Calculated properties

CaAlSiH (P3m1) | r2SCAN | theoretical bandgap energy: 0.64 eV